Computed values

reaction Ru(CH2CHCH2)2(cod)* → Ru(CH2CHCH2)(CH2CCH2)(cod)* + H* on Ru(0001) precovered with 7.5 NH per nm², 1.59 nm² cell, cod: 1,5-cyclooctadiene by harmonic transition-state theory on optB88-vdW//rev-vdW-DF2 (remark: the same calculation in rev-vdW-DF2 missed its lab check on clean surfaces' barriers; the layer has a lower arrangement that the search missed; any barrier to entering the layer is left out; may be too fast, as any rise to the separated fragments isn't counted) => log10 of the reaction probability per collision from the gas (300 °C, if the layer doesn't block it) -2.0
HfZrO4 (Pc), Ag on Hf's site, net spin 2 μB at charge +1 and 1 μB at charge 0, in a metastable form at charge 0 by HISS (remark: the same atoms are lower as another defect) => mass-weighted displacement ΔQ between the charge states (+1/0) 3.02 amu^½ Å, largest displacement of an atom between the charge states (+1/0) 0.15 Å
GaN, defect pair of substitutional lithium on the gallium site and a lithium interstitial defect (Li(Ga)–Li(i)), charge +1, spin 1, about Cs symmetry, nucleus: Li with 4 N at 1.96 to 2.15 Å, 1 Li at 2.09 Å and 3 Ga at 2.48 to 2.51 Å, part of the defect, 2.0 Å from the atom with the most spin by hybrid DFT (HSE06) => isotropic ⁷Li hyperfine coupling a 7.01 MHz, axial ⁷Li hyperfine coupling b (A∥ = a + 2b) 2.10 MHz, quadrupole coupling eQVzz/h of ⁷Li 0.24 MHz, field-gradient asymmetry η 0.85, net spin on the atom (in its Voronoi cell) 0.041 electrons, net s spin on the atom (in its PAW sphere) 0.001 electrons
amorphous indium gallium zinc oxide with an atomic ratio of In:Ga:Zn = 1:3:6, Ga atom (bonded to 4 O at 1.83 to 1.93 Å), melt-quench model no. 6, without defects by LAK on r²SCAN geometries (remark: such values missed their lab check; a learned potential made the glass) => quadrupole coupling C_Q of ⁷¹Ga 14.3 MHz
Si–N bond cleavage in the silicon nitride cluster model Si(NH2)F2-N(SiH3)2 by F⁻ with NH4⁺ in aqueous solution, 3 extra explicit H2O, [preassociated etchant] = 1 M, associative mechanism by LC-ωPBE-D3(BJ)/SMD//B3LYP-D4 (remark: this method missed its lab check; the vibrations don't confirm a saddle) => Gibbs energy of the first transition state relative to the separated reactants (Si-F forms, 25 °C) 31.1 kJ/mol
amorphous ternary oxide containing indium and zinc in a mole ratio of 1 to 3, O atom (bonded to 2 In and 2 Zn; 3.24 Å from the defect) at an O vacancy holding one H (charge +1; as H on metal; the missing O was bonded to 3 In and 1 Zn; nearest metals In at 2.0 Å, In at 2.3 Å, Zn at 2.6 Å, In at 2.7 Å and In at 3.6 Å) by DFT (r2SCAN) (remark: not checked against measurements; a learned potential made the glass; without the cell's charged background, about 0.2 eV higher per unit of positive charge; with the core hole its sign may differ) => initial-state O 1s binding-energy shift (relative to its element's mean in the defect-free film) -0.14 eV, initial-state O 1s binding-energy shift (relative to the same atom without the defect) 0.01 eV
Ge(100)-(2×1), with one SH and one H on each dimer, and every SH on the same side of the row, band of the Ge-S stretch of SH bonded to Ge and Hf (one mode per cell) at the reacting site after the step S-H* + HfCl4 → S-HfCl3* + HCl, 1.3 nm² cell by rev-vdW-DF2 (remark: not checked against measurements; the product may have lower forms) => infrared intensity (per cell, field normal to the surface) 0.7 km/mol
hydroxylated α-cristobalite SiO2(101) (single silanols, 4.9 OH/nm²), C atom (in C7H9MgO3; bonded to H and 2 C; C-C 1.37 to 1.44 Å) of the adsorbed product of the step O-Mg(EtCp)* + O3 → O-Mg(EtCpO3)* (earlier: Mg(EtCp)2 binds at O-H and loses EtCp as EtCpH), coverage = 0.61/nm2 by r²SCAN+rVV10 (remark: the product may have lower forms) => bond length C-H 1.09 Å, height above the adsorbate-free surface's top heavy atom 2.4 Å
clean Co(0001), surface Co atom (bonded to 9 Co, and to 2 C of the adsorbate; 0.1 Å above the adsorbate-free surface's top heavy atom) beside intact adsorbed C2H4, coverage = 1.19/nm2 by PBEsol ΔSCF on r²SCAN+rVV10 geometries (remark: its calibration, in a metal, may not carry over; about the mean of a spin-split line) => core-level Co 2p3/2 binding energy (from the Fermi level, calibrated to one measured line) 778.36 eV
Nd-doped tetragonal (P42/nmc) ZrO2 with Nd on 6.25% of cation sites and compensating vacancies on 1.56% of O sites, coherent with the (111) plane of the polar phase at -2% biaxial strain, in its own most stable orientation, one SQS supercell (Zr30Nd2O63) by DFT (LDA) (remark: not checked against measurements) => mean optical permittivity 5.53
ZrSiO4 (I41/amd), N on O's site, charge +2, spin 1/2, about C1 symmetry, nucleus: O with 1 Si at 1.60 Å and 2 Zr at 2.16 to 2.32 Å, 2.8 Å from the atom with the most spin by hybrid DFT (HSE06) (remark: a lower, rearranged state exists) => isotropic ¹⁷O hyperfine coupling a -3.72 MHz, axial ¹⁷O hyperfine coupling b (A∥ = a + 2b) -4.60 MHz, quadrupole coupling eQVzz/h of ¹⁷O -2.75 MHz, field-gradient asymmetry η 0.79, net spin on the atom (in its Voronoi cell) 0.024 electrons, net s spin on the atom (in its PAW sphere) 0.001 electrons
interstitial Si near the interface of HfO2/SiO2 on Si(001), 2.2 Å into the amorphous SiO2 from interface 2, the first interface of SiO2 with HfO2, bonded to 4 O at charge +2, bonded to 2 O at charge 0 by hybrid DFT (HSE06) (remark: one site in one model; a metastable level; includes a wider rearrangement of the stack; the defect moves or rebonds away from this site; its depth differs with its charge; this method missed its lab check) => transition level above valence band of Si (+1/0) 0.28 eV, transition level below conduction band of Si (+1/0) 0.85 eV, transition level above valence band of amorphous SiO2 (+1/0) 3.94 eV, transition level below conduction band of amorphous SiO2 (+1/0) 3.53 eV, transition level above valence band of amorphous HfO2 (+1/0) 3.48 eV, transition level below conduction band of amorphous HfO2 (+1/0) 2.08 eV
SnF4(001), reaction Sn(OCH3)2* + F* + Si(CH3)3(OCH3)(g) → Sn(OCH3)3* + SiF(CH3)3(g) at a top Sn atom (originally bonded to 6 F), 1.65 nm² surface cell by ωB97M-V//r²SCAN+rVV10 (remark: not checked against measurements) => reaction energy of the ligand's uptake -0.37 eV
aqueous cleavage of the Si-B bond of SiF3-BH3⁻ (a cluster model of boron-doped silicon) by water, extra explicit H2O: 3, medium: pure water, mechanism: associative by PBE0-D3(BJ)/SMD//B3LYP-D4 (remark: this method missed its lab check) => Gibbs energy of the reactant complex relative to the separated reactants (25 °C) 23.5 kJ/mol, Gibbs energy of the first transition state relative to the separated reactants (Si-O forms and 2 H transfers, 25 °C) 115.6 kJ/mol, Gibbs energy of the first intermediate relative to the separated reactants (adduct, 25 °C) 97.3 kJ/mol, Gibbs energy of the second transition state relative to the separated reactants (H transfer, 25 °C) 135.1 kJ/mol, Gibbs energy of the second intermediate relative to the separated reactants (adduct, 25 °C) 9.3 kJ/mol, Gibbs energy of the third transition state relative to the separated reactants (Si-B breaks, 25 °C) 30.6 kJ/mol
clean Mo(110), C atom (bonded to H and 2 C, and to 3 Mo of the surface) of intact adsorbed Ru(EtCp)2, coverage = 0.89/nm2 by r²SCAN+rVV10 (remark: partly dissociated, with a bond stretched by over 18%) => bond length C-H 1.11 Å, shortest bond length C-C 1.48 Å, longest bond length C-C 1.55 Å, shortest bond length C-Mo (to the surface) 2.38 Å, longest bond length C-Mo (to the surface) 2.52 Å, height above the adsorbate-free surface's top heavy atom 1.9 Å
diamond (C), substitutional barium dopant (BaC), defect charge +2, spin moment 2 μB, concentration 1·10²⁰ cm⁻³, neglecting scattering by free electrons and holes by r²SCAN + T-matrix and Boltzmann transport (remark: this method missed its lab check on dopants that give free carriers; leaves out scattering by the defect's spin or reorientation) => mean phonon-defect scattering rate (4 THz) 510 ns⁻¹, mean phonon-defect scattering rate (6 THz) 68 ns⁻¹, mean phonon-defect scattering rate (8 THz) 43 ns⁻¹, mean phonon-defect scattering rate (12 THz) 71 ns⁻¹, mean phonon-defect scattering rate (16 THz) 150 ns⁻¹, mean phonon-defect scattering rate (24 THz) 170 ns⁻¹
the reaction 2 NiCp(NO)(g) + 5 [Al(CH3)2Cl]2(g) + 25/2 H2(g) → Ni2Al3(s) + 2 AlCp(g) + 5 Al(CH3)Cl2(g) + 15 CH4(g) + 2 NH3(g) + 2 H2O(g) by r²SCAN+rVV10//rev-vdW-DF2 (remark: this method missed its lab check, putting depositions too far uphill) => electronic reaction energy -11.24 eV, reaction free energy with each gas at 1 bar (200 °C) -13.73 eV, reaction free energy with each gas at 1 bar (300 °C) -14.60 eV, reaction free energy with each gas at 1 bar (400 °C) -15.39 eV
amorphous ternary oxide containing indium and gallium in a mole ratio of 2 to 1, In atom (bonded to 6 O; 2.37 Å from the defect) at interstitial H (charge -1; as a hydroxyl; nearest metals In at 2.4 Å, In at 2.5 Å, In at 2.5 Å, In at 2.6 Å and Ga at 3.0 Å) by HSE06 on r²SCAN geometries (remark: such values missed their lab check, which had only other elements; a learned potential made the glass; metals trap two of the electrons, and in HSE06 such forms are almost never as stable as charge +1; includes a lasting rearrangement of the glass) => quadrupole coupling C_Q of ¹¹⁵In -203 MHz
HfF4 + Si2Cl6 → Hf(SiCl3)F3 + SiCl3F (silylation, gas phase) by ωB97X-D3(BJ) (remark: an atom bridges the metal and another atom in the product) => Hf-Si distance (new bond in the first product) 2.67 Å, Hf-Si Mayer bond order (new bond in the first product) 0.72, Hirshfeld charge on the Hf in the first product 0.81 e
tetragonal PbTiO3 (P4mm), Se on O's site, on the 1b site with 1 Ti neighbours at a mean 1.76 Å by DD-RSH-CAM (remark: an unsure finite-size correction) => transition level above valence band (+6/+1) 0.90 eV, transition level below conduction band (+6/+1) 2.96 eV
interstitial H near the interface of Si3N4 on the polar faces of Al0.25Ga0.75N, 2.0 Å into the amorphous Si3N4 from interface 2, the N face, (000-1), of Al0.25Ga0.75N against Si3N4, bonded to 1 N at charge +1, bonded to 1 N at charge -1 by hybrid DFT (HSE06) (remark: one site in one model; shallow levels aren't counted; includes a wider rearrangement of the stack; the defect moves or rebonds away from this site; the H stays a proton, with its electrons on the stack's own atoms) => stable charge with the Fermi level at the VBM of Al0.25Ga0.75N 1 e, stable charge with the Fermi level at the CBM of Al0.25Ga0.75N -1 e
antimonselite (Sb2Se3), substitutional tungsten on the antimony site (WSb), 4c site, 5-fold coordinated by selenium, average site–Se distance 2.84 Å by r²SCAN+rVV10 (remark: the spin is unsure; a lower state may be missing; this charge state isn't settled) => local moment on the W atom (charge +2, in its PAW sphere) 0.78 μB, local moment on the W atom (charge 0, in its PAW sphere) 2.25 μB
otherwise clean Si0.5Ge0.5(001)-2×1, strained to the lattice of Si (−2.0%), reaction CH2* → CH* + H* (decomposition of an adsorbed fragment; the group's H moves to a surface Ge atom that is bonded to its site) bridging neighbouring atoms of two dimers in one row (Si and Si), 2.36 nm² cell by r²SCAN+rVV10 (remark: one random arrangement of the alloy; other bonds change too) => zero-point correction to the activation barrier -0.17 eV
gaseous GeEtCl2, name: dichloro(ethyl)germanium by G0W0@ωB97X-D3(BJ)//ωB97X-D3(BJ) (remark: not checked against measurements) => binding energy of occupied level 1 (counted from the highest, with levels of like energy grouped) 8.9 eV, binding energy of occupied level 2 (counted from the highest, with levels of like energy grouped) 11.1 eV, binding energy of occupied level 3 (counted from the highest, with levels of like energy grouped) 11.5 eV, binding energy of occupied level 4 (counted from the highest, with levels of like energy grouped) 11.8 eV, binding energy of occupied level 5 (counted from the highest, with levels of like energy grouped) 12.1 eV, binding energy of occupied level 6 (counted from the highest, with levels of like energy grouped) 12.5 eV